- PbZn4HfO8 in C2/m, monoclinic: DFT-r2SCAN shear modulus 58 GPa, Young's modulus 154 GPa